Formula  Functional  Remark  Energy change on adsorbing an isolated atom on the surface (negative if bound) [eV]
Mo adatom on Cu(100)  RPBE  the same calculation in r2SCAN+rVV10 missed its lab check on metal adatoms  -2.176
Bi adatom on Ni(111)  RPBE  the same calculation in r2SCAN+rVV10 missed its lab check on metal adatoms  -3.156
isolated Cu adatom on Mo(110) with 25% Al in the top layer  r2SCAN+rVV10  this method missed its lab check on metal adatoms; the added element's arrangement is assumed  -3.654
single Ru atom adsorbed on monolayer 1T-HfS2  rev-vdW-DF2  the same calculation in r2SCAN+rVV10 missed its lab check on metal adatoms  -4.915
Zn/m-ZrO2(-111) (single adatom, clean surface)  r2SCAN+rVV10  this method missed its lab check on metal adatoms  -0.495
isolated Ir adatom on two pseudomorphic Ru layers grown on Ir(111)  GGA-PBEsol  the same calculation in r2SCAN+rVV10 missed its lab check on metal adatoms; the added element's arrangement is assumed  -7.138
O adatom on Ru(0001)  r2SCAN+rVV10  not checked against measurements  -6.004
single Ge adatom on a MoS2 monolayer  rev-vdW-DF2  not checked against measurements; functionals disagree on its spin  -1.347
Ta adatom on Al(111)  RPBE  the same calculation in r2SCAN+rVV10 missed its lab check on metal adatoms  -4.019
lone molybdenum adatom on a pseudomorphic Cu monolayer film on Co(0001)  RPBE  the same calculation in r2SCAN+rVV10 missed its lab check on metal adatoms; the added element's arrangement is assumed  -2.200
individual Ti atom on an uncovered TiN(100) substrate  RPBE  the same calculation in r2SCAN+rVV10 missed its lab check on metal adatoms; the program warned about an electronic state  -2.466
a single Ag adatom on W(110)  r2SCAN+rVV10  this method missed its lab check on metal adatoms  -3.171
individual C atom on an uncovered TiC(100) substrate  r2SCAN+rVV10  not checked against measurements  -6.719
a single Al adatom on Ta(110)  RPBE  the same calculation in r2SCAN+rVV10 missed its lab check on metal adatoms  -3.356
a single Rh adatom on Si(100)-(2×1), with one Cl on each dimer atom  HSE06+D3(BJ)//r2SCAN+rVV10  the same calculation in r2SCAN+rVV10 missed its lab check on metal adatoms; the adatom is metastable, as it's lower once it enters or rearranges the surface; it lies within the top layers, so is no ordinary adatom  -4.323
individual C atom on an uncovered MgO(100) substrate  GGA-PBEsol  not checked against measurements  -3.092
a single Co adatom on bare RuAl(110)  r2SCAN+rVV10  this method missed its lab check on metal adatoms; the program warned about an electronic state; the slab's magnetism may be an artefact  -4.004
a single Cu adatom on graphene under 3% of biaxial tension  r2SCAN+rVV10  this method missed its lab check on metal adatoms  -0.728